With r2SCAN with semicore states, we obtain for a Ga atom (bonded to 4 O at 1.82 to 1.90 Å) in reduced-density amorphous InGaZnO4 (ρ = 5.24 g cm⁻³) (quenched, defect-free, sample ID 6) (remark: such values missed their lab check; a learned potential made the glass) a ⁷¹Ga C_Q of -20.4 MHz.

Calculations on a Ga atom (bonded to 4 O; 3.27 Å from the defect) at interstitial H (charge -1; as H on metal; nearest metals Zn at 1.7 Å, Zn at 2.0 Å, Zn at 2.2 Å, Zn at 3.0 Å and Ga at 3.2 Å) in a-Ga-Zn-O (cation ratio Ga:Zn = 1:5) with LAK on r2SCAN geometries (remark: such values missed their lab check; a learned potential made the glass; usually not the lowest form at this charge) yield a ⁷¹Ga C_Q of 16.1 MHz.

With r2SCAN meta-GGA, we obtain for a Ga atom (bonded to 4 O; 2.96 Å from the defect) at interstitial H (charge +1; as a hydroxyl; nearest metals Zn at 2.4 Å, In at 2.5 Å, Zn at 2.6 Å, In at 2.7 Å and Ga at 3.0 Å) in amorphous indium gallium zinc oxide with an atomic ratio of In:Ga:Zn = 4:2:3 (remark: such values missed their lab check; a learned potential made the glass; the sign means little, as η is near 1) a ⁷¹Ga C_Q of 12.7 MHz and an EFG tensor asymmetry of 0.93.

With LAK on r2SCAN geometries, we obtain for a Ga atom (bonded to 4 O; 2.92 Å from the defect) at an O vacancy (charge 0; the missing O was bonded to 1 Ga and 2 Zn; nearest metals Ga at 1.5 Å, Zn at 1.6 Å, Zn at 2.6 Å, Ga at 2.9 Å and Zn at 3.7 Å) in amorphous indium gallium zinc oxide with an atomic ratio of In:Ga:Zn = 1:3:6 (remark: such values missed their lab check; a learned potential made the glass; includes a lasting rearrangement of the glass) a ⁷¹Ga C_Q of 14.5 MHz.

Calculations on a Ga atom (bonded to 5 O; 3.61 Å from the defect) at an O vacancy (charge +2; the missing O was bonded to 2 In and 1 Zn; nearest metals In at 2.1 Å, In at 2.4 Å, Zn at 2.7 Å, Ga at 3.1 Å and Zn at 3.4 Å) in amorphous indium gallium zinc oxide with an atomic ratio of In:Ga:Zn = 2:1:2 with LAK on r2SCAN geometries (remark: such values missed their lab check; a learned potential made the glass) yield a ⁷¹Ga C_Q of -16.7 MHz.

Calculations on a Ga atom (bonded to 5 O; 3.18 Å from the defect) at an O vacancy holding one H (charge +1; as H on metal; the missing O was bonded to 1 In and 2 Ga; nearest metals Ga at 2.0 Å, In at 2.0 Å, Ga at 2.4 Å, Ga at 3.5 Å and Zn at 3.5 Å) in amorphous indium gallium zinc oxide with an atomic ratio of In:Ga:Zn = 2:3:1 with r2SCAN meta-GGA (remark: such values missed their lab check; a learned potential made the glass) yield a ⁷¹Ga C_Q of -21.0 MHz and an EFG tensor asymmetry of 0.27.

With r2SCAN with semicore states, we obtain for a Ga atom (bonded to 5 O at 1.88 to 1.98 Å) in Ga2O3 with an amorphous structure (quenched, defect-free, sample ID 1) (remark: such values missed their lab check; a learned potential made the glass; the sign means little, as η is near 1) a ⁷¹Ga C_Q of 19.6 MHz.

Calculations on a Ga atom (bonded to 4 O; 3.47 Å from the defect) at interstitial H (charge +1; as a hydroxyl; nearest metals Zn at 2.6 Å, In at 2.6 Å, In at 2.8 Å, Zn at 2.8 Å and Ga at 3.0 Å) in amorphous indium gallium zinc oxide with an atomic ratio of In:Ga:Zn = 1:1:2 with HSE06 on r2SCAN geometries (remark: such values missed their lab check; a learned potential made the glass; the sign means little, as η is near 1) yield a ⁷¹Ga C_Q of -15.4 MHz.

With HSE06 on r2SCAN geometries, we obtain for a Ga atom (bonded to 5 O; 2.72 Å from the defect) at interstitial H (charge +1; as a hydroxyl; nearest metals In at 2.6 Å, Zn at 2.7 Å, In at 2.7 Å, Ga at 2.7 Å and In at 2.8 Å) in amorphous indium gallium zinc oxide with an atomic ratio of In:Ga:Zn = 3:1:1 (remark: such values missed their lab check; a learned potential made the glass) a ⁷¹Ga C_Q of -16.8 MHz.

Calculations on a Ga atom (bonded to 5 O at 1.88 to 2.02 Å) in amorphous indium gallium zinc oxide with an atomic ratio of In:Ga:Zn = 2:1:1 (quenched, defect-free, sample ID 4) with HSE06 on r2SCAN geometries (remark: such values missed their lab check; a learned potential made the glass) yield a ⁷¹Ga C_Q of 15.3 MHz.

With r2SCAN meta-GGA, we obtain for a Ga atom (bonded to 5 O at 1.81 to 2.12 Å) in a-In-Ga-O (cation ratio In:Ga = 3:1) (quenched, defect-free, sample ID 1) (remark: such values missed their lab check; a learned potential made the glass; the sign means little, as η is near 1) a ⁷¹Ga C_Q of -19.5 MHz and an EFG tensor asymmetry of 0.90.

Calculations on a Ga atom (neighbours O at 1.86, 1.97, 1.99 and 1.99 Å; H at 1.62 Å; nearest metal Ga at 2.69 Å; 1.62 Å from the defect) at an O vacancy holding one H (charge -1; as H on metal; the missing O was bonded to 3 Ga; nearest metals Ga at 1.8 Å, Ga at 2.4 Å, Ga at 2.5 Å, Ga at 2.6 Å and Zn at 3.0 Å) in amorphous Ga-Zn oxide (Ga:Zn = 2:1) with LAK on r2SCAN geometries (remark: such values missed their lab check; a learned potential made the glass; metals trap two of the electrons, and in HSE06 such forms are almost never as stable as charge +1; the sign means little, as η is near 1) yield a ⁷¹Ga C_Q of -12.6 MHz and an EFG tensor asymmetry of 0.99.

With r2SCAN meta-GGA, we obtain for a Ga atom (neighbours O at 1.80, 1.84 and 1.91 Å; H at 1.65 Å; nearest metal Zn at 3.15 Å; 1.65 Å from the defect) at an O vacancy holding one H (charge -1; as H on metal; the missing O was bonded to 2 In, 1 Ga and 1 Zn; nearest metals Ga at 2.0 Å, In at 2.2 Å, In at 2.2 Å, Zn at 2.3 Å and In at 3.4 Å) in amorphous indium gallium zinc oxide with an atomic ratio of In:Ga:Zn = 5:1:3 (remark: such values missed their lab check; a learned potential made the glass; it may ionize in a larger cell; metals trap two of the electrons, and in HSE06 such forms are almost never as stable as charge +1) a ⁷¹Ga C_Q of -20.3 MHz and an EFG tensor asymmetry of 0.08.

With HSE06 on r2SCAN geometries, we obtain for a Ga atom (bonded to 5 O; 2.44 Å from the defect) at an O vacancy (charge +2; the missing O was bonded to 3 Ga; nearest metals Ga at 1.9 Å, Ga at 1.9 Å, Ga at 2.4 Å, Zn at 2.7 Å and Zn at 3.1 Å) in amorphous indium gallium zinc oxide with an atomic ratio of In:Ga:Zn = 1:3:2 (remark: such values missed their lab check; a learned potential made the glass) a ⁷¹Ga C_Q of 21.1 MHz.

Calculations on a Ga atom (bonded to 4 O; 3.24 Å from the defect) at an O vacancy (charge 0; the missing O was bonded to 1 In, 2 Ga and 1 Zn; nearest metals Ga at 1.6 Å, In at 1.6 Å, Zn at 1.9 Å, Ga at 3.2 Å and Ga at 3.2 Å) in amorphous indium gallium zinc oxide with an atomic ratio of In:Ga:Zn = 1:2:1 with LAK on r2SCAN geometries (remark: such values missed their lab check; a learned potential made the glass; includes a lasting rearrangement of the glass) yield a ⁷¹Ga C_Q of 15.5 MHz.

Calculations on a Ga atom (bonded to 4 O; 3.95 Å from the defect) at an O vacancy (charge +2; the missing O was bonded to 2 In and 1 Ga; nearest metals In at 2.2 Å, In at 2.4 Å, Ga at 2.8 Å, Ga at 3.1 Å and Ga at 3.4 Å) in amorphous In-Ga oxide (In:Ga = 1:1) with r2SCAN meta-GGA (remark: such values missed their lab check; a learned potential made the glass; includes a lasting rearrangement of the glass) yield a ⁷¹Ga C_Q of 17.6 MHz and an EFG tensor asymmetry of 0.38.

Calculations on a Ga atom (bonded to 5 O; to 4 O without the defect; 3.87 Å from the defect) at interstitial H (charge -1; as H on metal; nearest metals In at 1.8 Å, In at 2.2 Å, Ga at 2.3 Å, In at 2.6 Å and Ga at 3.5 Å) in a-In-Ga-O (cation ratio In:Ga = 2:1) with LAK on r2SCAN geometries (remark: such values missed their lab check; a learned potential made the glass; usually not the lowest form at this charge) yield a ⁷¹Ga C_Q of 27.6 MHz.

Calculations on a Ga atom (bonded to 4 O at 1.81 to 1.86 Å) in a-In-Ga-O (cation ratio In:Ga = 1:2) (quenched, defect-free, sample ID 2) with HSE06 on r2SCAN geometries (remark: such values missed their lab check; a learned potential made the glass) yield a ⁷¹Ga C_Q of 11.9 MHz.

With LAK on r2SCAN geometries, we obtain for a Ga atom (bonded to 5 O at 1.83 to 2.13 Å) in amorphous indium gallium zinc oxide with an atomic ratio of In:Ga:Zn = 4:1:1 (quenched, defect-free, sample ID 2) (remark: such values missed their lab check; a learned potential made the glass) a ⁷¹Ga C_Q of -25.3 MHz.

With LAK on r2SCAN geometries, we obtain for a Ga atom (bonded to 4 O at 1.82 to 1.86 Å) in amorphous In-Ga-Zn oxide (In:Ga:Zn = 1:1:4) (defect-free, quenched sample 3) (remark: such values missed their lab check; a learned potential made the glass) a ⁷¹Ga C_Q of 6.4 MHz.

Calculations on a Ga atom (bonded to 4 O; 3.80 Å from the defect) at interstitial H (charge +1; as a hydroxyl; nearest metals Zn at 2.4 Å, Zn at 2.6 Å, In at 2.7 Å, In at 2.7 Å and In at 2.8 Å) in amorphous indium gallium zinc oxide with an atomic ratio of In:Ga:Zn = 2:2:1 with LAK on r2SCAN geometries (remark: such values missed their lab check; a learned potential made the glass; the sign means little, as η is near 1) yield a ⁷¹Ga C_Q of 10.0 MHz.

Calculations on a Ga atom (bonded to 4 O at 1.80 to 1.89 Å) in amorphous In-Ga oxide (In:Ga = 1:5) (defect-free, quenched sample 1) with r2SCAN with semicore states (remark: such values missed their lab check; a learned potential made the glass) yield a ⁷¹Ga C_Q of 22.7 MHz.